DFT results

When the (110) face of Ca6NbO8 (space group No. 225) is calculated with DFT-r2SCAN, the surface energy σ is 0.92 J m⁻².
We ran DFT-PBEsol on Ti3Co4Cu (space group R-3m) and found that its magnetic moment is 0.00 μB per atom.
When ZnFe(CO3)2 (space group R-3) is calculated with r2SCAN+U, the density is 4.19 g cm⁻³ and the formation energy ΔE_cp relative to the most competing phases is 0 meV/atom.
We ran DFT-r2SCAN on the (10-10) face of YPd2B (space group No. 180) and found that its surface energy σ is 1.73 J m⁻².
We ran DFT-r2SCAN on HfCrSi (space group No. 62) and found that its bulk modulus B is 134 GPa.
We ran DFT-r2SCAN on Hg2SnSe4 (space group No. 82) and found that its magnetic moment is 0.00 μB per atom.
When Li5Ni3Mn2O10 (space group No. 2) is calculated with r2SCAN+U, the density is 4.70 g cm⁻³ and the formation energy ΔE_cp relative to the most competing phases is 20 meV/atom.
When Mn3Ge2 (space group R-3m) is calculated with DFT-r2SCAN, the largest site-resolved magnetic moment is 3.21 Bohr magnetons, the μ_0M_s is 0.00 T, the magnitude of the spin polarization at the Fermi level is 0.00 % and the lowest energy among non-FM spin configurations, referenced to FM is -96 meV per magnetic atom.